{"formula": "Y6SbO12", "sg": "R-3", "xc": "Meep, on r2SCAN", "extinction ratio of the wire grid at 365 nm [dB]": 0.0, "pass-axis transmittance of the wire grid at 365 nm [%]": 96}
{"formula": "SiS (silicon monosulfide)", "sg": "No. 62", "case": "(210) slab", "xc": "r2SCAN+rVV10", "γ_surf [J/m2]": 0.18}
{"formula": "NiV2Te2O10", "sg": "P-1", "xc": "DFT-HSE06", "MFP below which phonons contribute 50% of κ_lat at 300 K (HSE06, BTE) [nm]": 8.6, "four-phonon scattering fraction for heat-carrying phonons at 300 K (BTE, HSE06) [%]": 16.7}
{"formula": "Ga₂CaP₂", "sg": "No. 194", "xc": "ensemble Monte Carlo (on r2SCAN's valleys corrected by HSE06)", "electron velocity roll-off from the peak field Ep to 2E_p [%]": 13, "peak electron drift velocity [10⁷ cm/s]": 1.11, "E-field to attain 90% of max. electron velocity [kV/cm]": 66, "electron mobility parallel to the electric field (Monte Carlo) [cm² V⁻¹ s⁻¹]": 290, "ensemble-averaged electron energy at a field strength of 100 kV/cm [eV]": 0.125, "transient electron drift velocity averaged over the initial 50 nm at 100 kV/cm [10⁷ cm/s]": 1.14}
{"formula": "Ga₄HgSb₄Te", "sg": "No. 8", "xc": "DFT-r2SCAN", "rigidity modulus [GPa]": 29, "Young's modulus (Y) [GPa]": 72}
{"formula": "PtLaGe", "sg": "No. 109", "xc": "DFT-r2SCAN", "cell volume per atom [Å^3/atom]": 23.1}
{"formula": "MgB₂O₄ (magnesium metaborate)", "sg": "No. 15", "xc": "DFT-HSE06", "300 K lattice thermal conductivity (LTC) along a from the Peierls–Boltzmann equation using HSE06 [W/(m K)]": 14.20, "lattice thermal conductivity along the b axis at 300 K from the Boltzmann transport equation with HSE06 [W/(m K)]": 18.07, "c-axis lattice thermal conductivity at 300 K from the Boltzmann transport equation with HSE06 [W/(m K)]": 28.31, "MFP below which phonons contribute 50% of κ_lat at 300 K (HSE06, BTE) [nm]": 29.6, "mean phonon thermal conductivity κph at 300 K for isotopically pure material (Boltzmann transport, HSE06) [W/(m K)]": 19.80, "four-phonon scattering fraction for heat-carrying phonons at 300 K (BTE, HSE06) [%]": 7.4}
{"formula": "CuZr₃C", "sg": "No. 63", "xc": "DFT-PBEsol", "intrinsic resistivity at 300 K [micro-ohm cm]": 39.9}